Task: estimate the PET-OMAD-S (machine-learned potential) result for the monoclinic SnGeSi (100) surface (C2/m, No. 12) (12.4-Å-thick slab passivated with hydrogen).
Answer: excess energy per unit surface area vs. the bulk and free H2 molecules 0.429 J/m²